{"formula": "zinc-blende ZnSe", "sg": "F-43m", "case": "Sn on Zn's site, net spin 0 μB at charge +2 and 1 μB at charge +1", "xc": "HISS + one-dimensional multiphonon theory with HSE06 coupling", "remark": "from an extrapolated curve; other routes probably dominate; such values missed their lab check badly, and real capture can be far faster", "direct multiphonon capture cross-section at 300 K (electron capture at charge +2) [cm²]": 4.6e-16}
{"formula": "β-Ga2O3", "sg": "C2/m", "case": "S on O's site next to a vacancy of Ga, on the Ga site with 4 O neighbours at a mean 1.84 Å and the O site with 3 Ga neighbours at a mean 1.87 Å, net spin 1 μB at charge 0 and 0 μB at charge -1", "xc": "HSE06 + one-dimensional multiphonon theory", "remark": "the same atoms are lower as another defect; the host also self-traps holes; other routes probably dominate; such values missed their lab check badly, and real capture can be far faster", "direct multiphonon capture cross-section at 300 K (hole capture at charge -1) [cm²]": 8.5e-22, "direct multiphonon capture cross-section at 150 K (hole capture at charge -1) [cm²]": 1.6e-22, "direct multiphonon capture cross-section at 450 K (hole capture at charge -1) [cm²]": 6.9e-21, "direct multiphonon capture coefficient at 300 K (hole capture at charge -1) [cm³/s]": 5.2e-15, "activation energy of the capture cross-section near 300 K (hole capture at charge -1) [eV]": 0.11}